DFT results

Calculations on D022 WNi₃ with DFT (PBEsol) yield a room-temperature resistivity of 20.9 micro-ohm cm.

Calculations on Ba₃ZnO₄ in R3̄c, #167 with DFT (PBEsol) yield an electron band mass of 0.97 m0.

With r2SCAN+D3(BJ)-ATM, we obtain for Mg₆GeO₈ in Fm3̄m, #225 an ε_s of 8.5.

With DFT (r2SCAN), we obtain for Na₅InO₄ in P2/m, #10 an electron band mass of 0.30 m0.